1. bare InAs(110), Ti atom (in Cl3Ti; bonded to 3 Cl, and to As of the surface) of the adsorbed product of the step TiCl4 → TiCl3* + Cl*, coverage 0.64 per nm²: r2SCAN+rVV10 (remark: the product may have lower forms) length of the shortest titanium–chlorine bond 2.17 Å, longest Ti–Cl bond length 2.23 Å, Ti–As(surf) bond length 2.43 Å, z coordinate relative to the highest non-hydrogen atom of the slab without adsorbate 1.5 Å
2. (NH2 + H)/AlN(10-10) (one Al-NH2 bond per top Al, one N-H bond per top N), Ti atom (bonded to 4 Cl, and to 2 N of the surface) of intact adsorbed TiCl4, coverage 1.08 per nm²: r2SCAN+rVV10 length of the shortest titanium–chlorine bond 2.24 Å, longest Ti–Cl bond length 2.34 Å, shortest Ti–N bond length to the surface 2.23 Å, longest Ti–N bond length to the surface 2.25 Å, z coordinate relative to the highest non-hydrogen atom of the slab without adsorbate 1.7 Å